Calculated properties

Within PET-OMAD-S (machine-learned potential), intermetallic Ta2Al3 (space group #43) is found to have a volume of 15.9 Å³ per atom.
Within HSE12s, Re substituting for Ta in TaCr2 (space group Fd-3m) (1 in 8) is found to have a density of states within about 0.4 eV of the Fermi energy of 0.704 states/eV per atom.